Computed values

formula  symmetry  method  result
orthorhombic HfVTc(013) slab  No. 74  r²SCAN  work function 3.86 eV
cubic MnPd7  No. 225  r²SCAN  largest atom-resolved magnetic moment 4.27 μB; μ0M 0.63 T; magnitude of the spin polarization at the Fermi level 57.1 %; ferromagnetic stabilization energy relative to the lowest competing magnetic order 28 meV per magnetic atom